Formula  Space group  Theory  Remark  Result
Cd2GeS4  I-42m  r2SCAN+rVV10  -  ΔEf -0.69 eV per atom
GePt10Si  P-1, #2  N12  doubtful: it relaxed to a cell whose proportions differ from the given one's by over 8%  average volume per atom 15.0 Å3/atom